Compound	Space group	Case	Functional	Mean nearest-neighbour distance [angstrom]	z$_{max}$ − z$_{min}$ of the slab's atomic positions [angstrom]	Shortest interatomic contact [angstrom]
Sr2SiO4	Fddd	(001) surface, 12.9 Å film	HSE06	1.871	11.22	1.632